Calculated properties

Calculations on Mg2NF (R-3m) with HSE06 yield a calculated E_g^dir of 2.04 eV.
Calculations on monoclinic ZrMgYN₃ (C2/m, #12) with HSE06 yield a calculated band gap E_g of 1.60 eV.
Calculations on cubic Sc₄Mn₂CH (Fd3̄m, #227) with r²SCAN yield an average volume per atom of 16.1 Å³ per atom.
Calculations on the (100) face of orthorhombic GaCr₆MgLiC₃ (Ama2, #40) with r²SCAN yield a surface energy σ of 1.40 J m⁻².